First-principles data

* a-InGaZnO (In:Ga:Zn = 1:4:1), O atom (bonded to 4 Ga; 2.88 Å from the defect) at an O vacancy holding one H (charge -1; as H on metal; the missing O was bonded to 3 Ga; nearest metals Ga at 1.8 Å, Ga at 2.2 Å, Ga at 2.4 Å, Ga at 2.8 Å and Zn at 3.2 Å): HSE06 on r2SCAN geometries (remark: such values missed their lab check; a learned potential made the glass; it may ionize in a larger cell; metals trap two of the electrons, and in HSE06 such forms are almost never as stable as charge +1) oxygen-17 quadrupolar coupling C_Q 2.69 MHz
* cubic Rh (space group Fm3̄m, cubic), free-standing 0.76 nm thick (100) film, 4 layers of atoms, upper face decorated with ordered fluorine adatoms (6.9 nm⁻²), J ∥ [011], T = 300 K: RPBE on rescaled r2SCAN geometries (remark: not checked against measurements; functionals differ widely on its moments) ballistic conductance per unit width for a Fermi level shift of -0.2 eV 16.3 G₀/nm, ballistic conductance per unit width for a Fermi level shift of -0.1 eV 15.5 G₀/nm, ballistic conductance per unit width for a Fermi level shift of +0.1 eV 11.4 G₀/nm, ballistic conductance per unit width for a Fermi level shift of +0.2 eV 11.2 G₀/nm
* reaction Cu(hfac)(vtms)* → Cu(vtms)* + hfac* on Cu(111), hfac: hexafluoroacetylacetonate, vtms: vinyltrimethylsilane, SiC5H12: r2SCAN+rVV10//rev-vdW-DF2 (remark: this method puts whole depositions too far uphill) energy change of the surface reaction, each species adsorbed on its own 0.18 eV
* EtSH adsorbed on bare Ni(111), coverage 1.20 per nm², reacted: split into C2H5S (on Ni) and H (on Ni), 1 S-H bond opened: vdW-DF2 (remark: the same calculation in r2SCAN+rVV10 missed its lab check; other products may be lower) E_ads for reactive adsorption from the gas phase (negative if exothermic) -1.41 eV
* O-precovered Ru(0001) (0.25 ML, hcp sites, 2×2), C atom (bonded to 2 H, C and S) of intact adsorbed BuSH, areal coverage of 0.99 per square nanometer: r2SCAN ΔSCF on r2SCAN+rVV10 geometries (remark: not checked against measurements) core-level C 1s binding-energy shift (relative to C bonded to 2 H, C and S in gaseous BuSH, after adding the adsorbate-free surface's work function) -1.18 eV, initial-state part of the C 1s shift (relative to C bonded to 2 H, C and S in gaseous BuSH, after adding the adsorbate-free surface's work function) 1.20 eV, final-state (screening) part of the C 1s shift (relative to C bonded to 2 H, C and S in gaseous BuSH, after adding the adsorbate-free surface's work function) -2.38 eV
* reduced-density amorphous InGaZnO₄ (ρ = 5.53 g cm⁻³), Ga atom (bonded to 4 O at 1.83 to 1.87 Å), quenched structure 1, no defects: r2SCAN meta-GGA (remark: such values missed their lab check; a learned potential made the glass) ⁷¹Ga quadrupolar coupling constant C_Q -12.6 MHz, quadrupolar asymmetry parameter η_Q 0.37
* wurtzite GaN, Rh at the Ga position: HSE06 hybrid DFT full width at half maximum of the emission band at 300 K for electron capture at charge +1 0.54 eV
* gas-phase ligand exchange between IrF₆ and AlH(CH₃)₂ to form IrHF₅ and Al(CH₃)₂F: ωB97X-D3(BJ) distance between the newly bonded Ir and H atoms in the first product 1.59 Å, Mayer bond order of the new Ir-H bond in the first product 0.88, first product's Hirshfeld charge on iridium 0.77 e, newly formed Al–F bond distance in product 2 1.67 Å, Mayer bond order of the new Al-F bond in the second product 1.06, charge on the aluminum centre in the second product by Hirshfeld partitioning 0.65 e
* free-standing (001) slab of monoclinic (P21/c) ZrO₂ with 8 cation layers, adsorbate density 2 H₂O/27 Å² on each face: LDA on r2SCAN+rVV10 geometries (remark: not checked against measurements; sensitive to the arrangement of H) absolute value of the vacuum-level discontinuity across the film 0.01 eV
* orthorhombic CuIrB (space group Fdd2, orthorhombic), relaxed using the r2SCAN functional, c the shortest axis and b the longest: r2SCAN + spin-orbit coupling G/A (ballistic) across (111) 0.210 ×10¹⁵ S/m²
* asymmetric 44.4° grain boundary (1 -11 5)/(-1 -1 1) (Σ21) in CsCl-type IrAl: r2SCAN meta-GGA excess volume per area, ΔV/A 0.45 Å, closest Al-Al approach 2.51 Å, closest Al-Ir approach 2.33 Å, closest Ir-Ir approach 2.67 Å
* neutral Sb atom interacting with a neutral I atom in vacuum, lowest-energy state found, zero impact parameter, as a function of c.m. collision energy: scalar-relativistic Hartree-Fock (remark: not checked against measurements) turning-point distance for a collision energy of 1000 eV 0.748 Å, turning-point distance for a collision energy of 3000 eV 0.535 Å
* Si(100)-(2×1):Cl with one Cl per dimer atom, reaction Ru(dmbd)(CO)3 → Ru(dmbd)(CO)2* + CO (Ru(dmbd)(CO)3 = tricarbonyl(2,3-dimethylbutadiene)ruthenium), at a gas pressure of 10 Pa, in a 1.18 nm² simulation cell: transition-state theory on HSE06-D3(BJ)//r2SCAN+rVV10 (remark: r2SCAN+rVV10 missed its lab check on sticking probabilities; the saddle may be that of another motion) log10 of the net turnover frequency in s⁻¹ at 150 °C, neglecting competing reactions -15.3, log10 of the net turnover frequency in s⁻¹ at 250 °C, neglecting competing reactions -12.4, log10 of the net turnover frequency in s⁻¹ at 350 °C, neglecting competing reactions -10.3, log10 of the net turnover frequency in s⁻¹ at 450 °C, neglecting competing reactions -8.8
* amorphous In-Ga-Zn oxide (In:Ga:Zn = 3:2:1), O atom (neighbours Ga at 1.86 Å (which has 3 O), Zn at 1.98 Å (4 O), In at 2.21 Å (6 O), In at 2.23 Å (6 O); 3.27 Å from the defect) at an O vacancy (charge +1; the missing O was bonded to 3 In and 1 Ga; nearest metals Ga at 1.8 Å, In at 2.3 Å, In at 2.6 Å, In at 2.7 Å and In at 3.7 Å): HSE06 on r2SCAN geometries (remark: not checked against measurements; a learned potential made the glass; this form is never the stable one in HSE06) ¹⁷O Fermi contact term -32.7 MHz, smallest-magnitude principal value of the ¹⁷O hyperfine tensor -25.6 MHz, principal ¹⁷O hyperfine coupling constant of intermediate magnitude -25.9 MHz, ¹⁷O HFC tensor principal value of greatest magnitude -46.5 MHz
* 4H-SiC, Bi at the C position, 4H host, defect with net charge +1 on the hexagonal carbon lattice site: r2SCAN meta-GGA off-center displacement of Bi 0.03 Å
* wurtzite Al₀.₈₃Sc₀.₁₇N with 12.5% Lu on the cation sublattice, fully relaxed, single Al₃₄Sc₈Lu₆N₄₈ SQS: r2SCAN+rVV10 (remark: not checked against measurements) a lattice parameter 3.264 Å, c 5.027 Å